First-principles data

Crystal, System, Theory, Mg–Te distance to the 4 nearest Te neighbors [Å], Mg–Te stretching force constant for the 4 nearest Te neighbors [eV/Å²]
cubic ZnTe, "Zn-site Mg, neutral", HSE06, 2.75, 3.7